HSE06 hybrid DFT predicts that Hf on Al's site next to Zn on Al's site in alpha-Al2O3 (space group R-3c) (charge +1, spin 1/2, about C1 symmetry, nucleus: O with 4 Al at 1.86 to 1.99 Å, 2.4 Å from the atom with the most spin) (remark: HSE06, which gave the structure, may spread the hole too far) has a principal component of A(¹⁷O) with the smallest absolute value of 2.97 MHz, a ¹⁷O principal hyperfine coupling constant (middle by magnitude) of 3.07 MHz, an oxygen-17 hyperfine interaction tensor eigenvalue farthest from zero of -42.3 MHz and a core-polarisation term of the isotropic ¹⁷O HFCC of 12.5 MHz.
HSE06 hybrid DFT gives O_i-Si_Hf in polar orthorhombic HfO2 (space group Pca21, #29) (charge +1, spin 1/2, about C1 symmetry, nucleus: O with 3 Hf at 1.99 to 2.07 Å, 2.38 Å from the atom with the most spin) (remark: the electron may be partly the host's own) a principal component of A(¹⁷O) with the smallest absolute value of -1.76 MHz, a ¹⁷O principal hyperfine coupling constant (middle by magnitude) of -1.80 MHz, an oxygen-17 hyperfine interaction tensor eigenvalue farthest from zero of -19.3 MHz and a core-polarisation term of the isotropic ¹⁷O HFCC of 4.49 MHz.